the Dy-Ag-Pb compound DyAgPb (space group P6_3mc) was studied in mBEEF (remark: doubtful: it includes the strain energy of another functional's geometry), where its formation energy from the elements equals -0.6 eV per atom.
Within hybrid DFT (HSE06), Ti4Hf2Ir4Co2AlGa3 (space group Fmm2) (remark: doubtful: it relaxed to a cell whose proportions differ from the given one's by over 8%) is found to have a formation energy from the elements of -0.6 eV per atom.
Within DFT (r2SCAN), Cs2TeO2F4 (space group C2/m) is found to have a formation energy from the elements of -2.3 eV per atom.
Within DFT-PBEsol, Hf5ZrN6 (hafnium zirconium nitride) (space group P-6) is found to have a formation energy from the elements of -1.6 eV per atom.
A 2D form of SrGe2I6 (space group C2/m) (1 layer) was studied in vdW-DF2 (remark: doubtful: it includes the strain energy of another functional's geometry), where its formation energy from the elements equals -1.0 eV per atom.
Within DFT (LDA), TiSi3C4 (space group Cm) (remark: doubtful: it includes the strain energy of another functional's geometry) is found to have a formation energy from the elements of -0.1 eV per atom.
Within DFT (r2SCAN), Ba3Lu4O9 (barium lutetium oxide) (space group R32) is found to have a formation energy from the elements of -3.5 eV per atom.
Within DFT (LDA), Ag2GaAlO4 (silver gallium aluminum oxide) (space group I-4) is found to have a formation energy from the elements of -1.8 eV per atom.